- amorphous 1:4:1 indium-gallium-zinc oxide, Ga atom (bonded to 4 O at 1.79 to 1.89 Å), defect-free, quenched sample 5: LAK on r2SCAN geometries (remark: such values missed their lab check; a learned potential made the glass) ⁷¹Ga QCC (C_Q) 15.6 MHz